Simulation summary

* Mo2WNbSe8 (space group Imm2): GFN1-xTB (tight binding) (remark: doubtful: it relaxed to a cell whose proportions differ from the given one's by over 8%) volume 18.9 Å³/atom
* Ge2Si7C (space group R3m): r2SCAN energy of formation 0.20 eV/atom